DFT results

Calculations on GeSSe (I212121) with LDA (remark: doubtful: it relaxed to a cell whose proportions differ from the given one's by over 8%) yield a bulk modulus of 24 GPa.
With PET-OMAD-S (machine-learned potential), we obtain for Sr2La2Ag2Se5S (C2/m) a bulk modulus of 39 GPa.
Calculations on Pt3In2Te2 (R-3m) with SevenNet-0 (machine-learned potential) yield a bulk modulus of 63 GPa.
With PBEsol, we obtain for TaTi3Ge2 (I4mm) a bulk modulus of 157 GPa.